Calculated properties

| Formula | Space group | Case | Theory | Remark | Result |
|---|---|---|---|---|---|
| aqueous oxidation of the Si-H bond of SiH-H on an edge of a ten-atom cage cut from silicon and capped with H, as on a (100) face (a cluster model of silicon) by H2SO5 | - | 3 further explicit waters, etchant at 1 mol/L, its parts already together, one-step oxidation | ωB97M-V/SMD//B3LYP-D4 | this method missed its lab check | complexation free energy at 25 °C (reactant complex minus separated reactants) 29.7 kJ mol⁻¹; Gibbs free energy change from the separated reactants to the product complex at 25 °C -401.5 kJ mol⁻¹ |
| HfO2:La (Pca2₁, La on 12.5% of cation sites, 3.12% of O sites vacant for charge balance), dopants filling adjacent (010) cation planes in turn | - | stress-free, Hf28La4O62 cell, uniform polarization reversal with the polar and spacer layers swapping roles | LDA | the same calculation in r2SCAN+rVV10 missed its lab check; real films switch at far lower fields | forward-switching intrinsic Ec, from the steepest gradient of the energy–polarization path 12.1 MV/cm; Ec,int from the path's maximum slope, backward direction 8.3 MV/cm |
| zinc-blende gallium arsenide | F-43m, cubic | complex of oxygen at the arsenic position and an arsenic-site vacancy (OAs–VAs), net spin 1 μB at charge -1 and 0 μB at charge -2, in a metastable form at charge -1 | DD-r2SCAN | one charge is never the lowest (negative U); the same atoms are lower as another defect | mass-weighted structural difference ΔQ = (Σ mi ΔR_i²)^½ between charge states -1 and -2 8.53 amu^½ Å; maximum atomic displacement between charge states -1 and -2 0.75 angstrom |
| a-InGaO (In:Ga = 1:2) | - | Ga atom (bonded to 5 O; 2.52 Å from the defect) at an O vacancy (charge +2; the missing O was bonded to 3 In and 1 Ga; nearest metals In at 2.3 Å, In at 2.3 Å, Ga at 2.5 Å, In at 2.9 Å and Ga at 3.6 Å) | LAK on r2SCAN geometries | such values missed their lab check; a learned potential made the glass; includes a lasting rearrangement of the glass; the sign means little, as η is near 1 | C_Q (e²qQ/h) of ⁷¹Ga -11.2 MHz |
| substrate-free HfO2 film 6 cation layers thick, cut parallel to the (010) plane of the antipolar Pbca crystal | - | indexed on a 10.0 × 5.2 × 5.0 Å cell, with 2 × (O replaced by 2 F) on each face per 50 Å² cell | r2SCAN+rVV10 | not checked against measurements | eff. coordination no., cation layer 1 from the surface, avg. of both faces 6.1; eff. coordination no., cation layer 2 from the surface, avg. of both faces 6.9; eff. coordination no., cation layer 3 from the surface, avg. of both faces 6.9 |
| substrate-free ZrO2 film 6 cation layers thick, cut parallel to the (001) plane of the antipolar Pbca crystal | - | indexed on a 10.1 × 5.3 × 5.1 Å cell, with 2 × (O replaced by NH) on each face per 53 Å² cell | PBEsol on r2SCAN+rVV10 geometries | not checked against measurements; sensitive to the arrangement of H | absolute value of the vacuum-level discontinuity across the film 0.00 eV |
| bare surface of amorphous InGaZnO4 | - | band of the symmetric C-H stretch of CH3 bonded to Ga (one mode per cell) at the reacting site before the step AlMe2* → AlMe* + Me* (earlier: AlMe3 monomer dissociates at its bond to Me), 1.2 nm² cell | rev-vdW-DF2 | one small patch, and a learned potential made the glass | average bond length for the stretching mode 1.100 angstrom |
| gaseous Y(NH2)(OiPr)2⁺ | - | doublet, cation of: amidodiisopropoxoyttrium | ωB97X-D3(BJ) | - | Y–N interatomic distance 2.466 angstrom; yttrium–oxygen distance (centre to ligand) 1.959 angstrom; bond angle ∠(N–Y–O) 101 degrees; θ_O-Y-O 116 degrees |
| atomic C adsorbed on Mo(110) precovered with 6.2 I per nm² | - | 1.12 nm² cell | rev-vdW-DF2 | this method missed its lab check on clean surfaces | E_form using CH4 gas and H2 gas as references 1.10 eV; E_ads − E_ads(clean surface), positive if weaker 0.23 eV |
| one additional Ar atom incorporated in an amorphous Ti37Al27C36 matrix | - | mean over cells, without zero-point energy | PBEsol on rescaled r2SCAN geometries | not checked against measurements; a site's energy may be too low, if the glass itself settled; a saddle's energy may be too low, if the glass itself settled; a most stable site has a host atom moved to another place, and a lower one may have been missed; an unconverged hop may be higher; leaves out a cell with no converged saddle; for H in metallic glasses such barriers are mostly above the measured ones; a learned potential made the glass | diffusion barrier 2.91 eV |
| amorphous mixed oxide of indium, gallium and zinc in the atomic proportions 2:3:1 | - | O atom (bonded to 1 In and 3 Ga; 3.85 Å from the defect) at interstitial H (charge -1; as a hydroxyl; nearest metals Zn at 2.3 Å, Ga at 2.5 Å, In at 2.7 Å, In at 3.0 Å and Ga at 3.1 Å) | HSE06 on r2SCAN geometries | such values missed their lab check; a learned potential made the glass; it may ionize in a larger cell; metals trap two of the electrons, and in HSE06 such forms are almost never as stable as charge +1; includes a lasting rearrangement of the glass | C_Q(¹⁷O) 4.04 MHz |
| hexagonal lanthanum oxide | - | complex of silicon at the lanthanum position and a lanthanum-site vacancy (SiLa–VLa), charge -1, spin 1/2, about C1 symmetry, nucleus: La with 7 O at 2.36 to 2.88 Å, 4.56 Å from the atom with the most spin | PBEsol on HSE06 geometries | this charge is never the stable one | site spin magnetisation (Voronoi-cell integration) 0.007 electrons |
| ferroelectric strontium bismuth tantalate | - | tungsten at the strontium position (WSr), with the pure elements as reservoirs | rev-vdW-DF2 with HSE06 band edges | not checked against measurements | defect formation energy at mid-gap 2.83 eV; preferred defect charge q with the electron chemical potential at mid-gap 4 e |
| Zr_ad on free-standing ML 2H-MoTe2 | - | - | rev-vdW-DF2 | the same atoms are lower as another defect; such values missed their lab check | (2+/1+) defect level above the top of the valence band -0.13 eV; (2+/1+) defect level below the bottom of the conduction band 1.24 eV; position of the +2/+1 defect transition level relative to E_vac -5.21 eV; (1+/0) defect level above the top of the valence band 0.74 eV; (1+/0) defect level below the bottom of the conduction band 0.37 eV; position of the +1/0 defect transition level relative to E_vac -4.34 eV |
| OH/NH-terminated β-Si3N4(0001) (6.0 OH/nm², 6.0 NH/nm²) | - | etch step (*N)Si(OH)3 + H2O(g) → *NH + Si(OH)4(g) (H2O breaking the last Si-N back bond; once the site has reacted with 2 H2O), 1.50 nm² cell | r2SCAN+rVV10 | one edge is a state of the slab's back; the reference surface relaxed to a lower form; the surface is metastable, as it has a lower form | position of the slab's highest filled level prior to reaction, with the vacuum level set to zero -6.48 eV; energy of the lowest unoccupied state of the initial slab, referenced to vacuum -1.83 eV; highest occupied eigenvalue of the reacted slab, referenced to the vacuum level, with no gas-phase products present -6.43 eV |
| V-substituted Si3Ge (P-4m2, 2.08% of Si atoms replaced, dopant density 7.5×10²⁰ cm⁻³) | - | ordered alloy, periodic array of neutral dopants, site beside 2 Si and 2 Ge, at the undoped r2SCAN lattice, site symmetry mm2 | r2SCAN | not checked against measurements; another form is close in energy, and other methods may prefer it | average linear lattice strain if the cell were allowed to relax 0.128 %; (c − c₀)/c₀ expected on cell optimisation 0.331 %; relative change in lattice parameter perpendicular to c at zero stress 0.027 %; dopant-induced linear strain normalized to dopant density 1.70 Å^3; computed lattice-strain contribution to the doping-induced band gap change -0.007 eV |
| surface reaction SiCl4* → SiCl3* + Cl* on the (110) face of CsCl-type RuSi with mixed Ru–Si termination and 2.1 preadsorbed C(CH2)3 per nm² | - | 0.97 nm² cell, tmm: trimethylenemethane | rev-vdW-DF2 | this method missed its lab check on clean surfaces' barriers; DFT didn't follow the whole path | reaction barrier measured from the adsorbed reactant 0.68 eV; transition-state energy relative to the gas-phase reactant 0.21 eV |
| clean W(110) | - | C atom (in C5H13O2Si; bonded to 2 H and 2 C) of reacted Si(nPr)(OMe)3 (split into C5H13O2Si (on W) and CH3O (on W)), coverage 0.67 per nm² | r2SCAN ΔSCF on r2SCAN+rVV10 geometries | not checked against measurements; other products may be lower | initial-state part of the C 1s shift (relative to C bonded to 2 H and 2 C in gaseous Si(nPr)(OMe)3, after adding the adsorbate-free surface's work function) 0.89 eV |
| cobalt aluminide (CoAl) | Pm-3m, cubic | in biaxial tension in (100), equal strains in the plane, free along its normal | r2SCAN | run without spin, though a magnetic state lies lower at the highest stress; past the first instability in r2SCAN | through-thickness strain at 18% equibiaxial strain -7.4 %; through-thickness strain at 20% equibiaxial strain -8.2 %; through-thickness strain at 22% equibiaxial strain -9.2 %; through-thickness strain at 24% equibiaxial strain -10.3 % |
| vanadium (V) | Im-3m, cubic | fluorine in an interstitial position (F_i), most stable site, F next to 6 V, F taken from F2 gas | r2SCAN | not checked against measurements; run without spin, though r2SCAN would give the crystal moments | E_sol (no ZPE) -2.51 eV; heat of solution with zero-point correction -2.47 eV |
| H-terminated Si(100)-(2×1) (one H per dimer atom) | - | one impact of a neutral 50 eV Ar atom, incident along the normal, on a line that passes 0.35 Å from H 1.4 Å above the top and 0.28 Å from Si at the top, slab at 0 K | r2SCAN molecular dynamics | one trajectory, not a mean | total kinetic energy of the atoms remaining at the end of the 443 fs trajectory 6.09 eV; change in potential energy ΔU at the end of the trajectory, t = 443 fs 19.16 eV; dissipated energy E_diss from damping that mimics the surrounding solid (end of run, 443 fs) 19.65 eV |
| RhCl(CO)2 adsorbed on Si-terminated MnP-type RhSi(011) (axes b < a < c) precovered with 7.6 CH3 per nm² | - | 1.58 nm² cell | RPBE//rev-vdW-DF2 | the same calculation in rev-vdW-DF2 missed its lab check on clean surfaces; the surface itself rearranges; the layer rearranges into a higher form than its reference, and a lower one may exist; the search may have missed a lower arrangement of the layer | chemisorption or physisorption energy (negative if bound) 0.55 eV |
| the reactant complex of the gas-phase ligand exchange Ir(CH2CHCHCH2)Cp + Al(CH3)3 → Ir(CH2CHCHCH2)(CH3) + Al(CH3)2Cp | - | singlet | PBE0-D3(BJ)//ωB97X-D3(BJ) | not checked against measurements | ΔH(298 K) relative to separated reactants -56.0 kJ mol⁻¹ |
| wurtzite aluminum nitride | P6_3mc, hexagonal | complex of sulfur at the nitrogen position and silicon at the aluminum position (SN–SiAl), charge +1, spin 1/2, about Cs symmetry, nucleus: Si with 3 N at 1.77 to 1.78 Å and 1 S at 2.30 Å, part of the defect and with the most spin | DD-PBE0 on HSE06 geometries | - | site spin magnetisation (Voronoi-cell integration) 0.382 electrons |
| Al3Ni2 | P-3m1, trigonal | boron in an interstitial position (B_i), B takes a site of Ni and pushes that atom out, under 1 bar each of B2H6 and H2, if no compound forms | r2SCAN | not checked against measurements; the lowest interstitial has a host atom off its site, which may take a high barrier to reach; in the undisturbed crystal it would dissolve less, bind to vacancies more strongly and perhaps move faster; beyond the dilute limit, so only a formal value | base-10 logarithm of the solid solubility of boron at 800 °C in atoms per matrix atom -1.3 |
| clean Ir(111) | - | surface Ir atom (bonded to 9 Ir, and to C of the adsorbate; 0.1 Å above the adsorbate-free surface's top heavy atom) beside the adsorbed product of the step Ru(EtCp)2 → Ru(EtCp)* + EtCp*, coverage 0.98 per nm² | r2SCAN+rVV10 | the product may have lower forms | shortest Ir–Ir bond length 2.70 angstrom; longest Ir–Ir bond 2.76 angstrom; r(Ir_surf–C_ads) 2.12 angstrom |
| gaseous MnCl2 | - | name: manganese dichloride | G0W0@ωB97X-D3(BJ)//ωB97X-D3(BJ) | not checked against measurements | negative of the energy of occupied level 1 relative to vacuum, counted from the highest, degenerate levels grouped 11.2 eV; negative of the energy of occupied level 2 relative to vacuum, counted from the highest, degenerate levels grouped 11.8 eV; negative of the energy of occupied level 3 relative to vacuum, counted from the highest, degenerate levels grouped 11.9 eV; negative of the energy of occupied level 4 relative to vacuum, counted from the highest, degenerate levels grouped 12.0 eV; negative of the energy of occupied level 5 relative to vacuum, counted from the highest, degenerate levels grouped 12.0 eV; negative of the energy of occupied level 6 relative to vacuum, counted from the highest, degenerate levels grouped 12.4 eV |
| hydroxylated wurtzite ZnO(0001) surface with 5.6 OH per nm² in bridge sites | - | Zn atom (bonded to 2 C, and to O and 2 Zn of the surface) of intact adsorbed ZnEt2, coverage 0.92 per nm² | PBEsol ΔSCF on r2SCAN+rVV10 geometries | its lab check passed, but had no case like this; the slab has an unscreened polarization field; the slab's own field lowers the top's lines by roughly 0.2 eV against the substrate's; its calibration, in a metal, may not carry over; at best metastable, as a reacted form is lower; a bond of the surface opens | EB(Zn 2p3/2) (adsorbate-free surface E_vac = 0, calibrated to one experimental line) 1025.10 eV |
| model 3 of the SiO2/Si(001) interface | - | Si dangling bond (backed by three Si, a centre of the Pb family) with added S near the interface, 0.9 Å into the Si from interface 1 | HSE06 | one site in one model; the passivant also bonds to other atoms; its rebonding leaves an atom further out short of a bond | net spin moment, q = 0 1 Bohr magnetons; nearest-neighbour distance of the S atom (S–Si), q = 0 2.102 angstrom; q_IAO(S), charge state 0 -0.40 e; maximum on-site spin moment from Hirshfeld partitioning, on Si, charge state 0 0.56 Bohr magnetons |
| H at the Ir(111)/β-Si3N4(0001) coincidence interface | - | one solute atom per 1.60 nm², matched at 25:3 surface cells, rotated by 30°, Si3N4 strained by 3.2% and 3.2% | PBEsol | the same calculation in r2SCAN missed its lab check; an idealized interface, with no sites tried inside the Si3N4; the fracture surfaces are metastable; includes a transfer of charge that parted faces wouldn't have | effect of solute on work of separation, per solute atom, Rice-Wang (positive = cohesion-enhancing, negative = embrittling), Si3N4-side fracture surface carrying the solute 0.06 eV |
| adsorbed AlH(CH3) on the Al-terminated (001) surface of θ-CuAl2 with a 1-dimethylamino-2-propoxide (dmap) precoverage of 2.2 per nm² | - | 1.83 nm² cell, dmap: 1-dimethylamino-2-propoxide | rev-vdW-DF2 | the surface itself rearranges | Δφ on adsorption 0.12 eV; highest unscaled harmonic adsorbate frequency ω_max 2998 cm⁻¹ |
| α-quartz germanium dioxide | - | complex of a germanium-site vacancy and an oxygen-site vacancy (VGe–VO), charge -2, atom: O with 1 Ge at 1.68 Å, 2.0 Å from the defect | PBEsol ΔSCF on r2SCAN geometries | such values missed their lab check; an unsure alignment | EB(O 1s) − EB(O 1s, perfect crystal) -3.59 eV |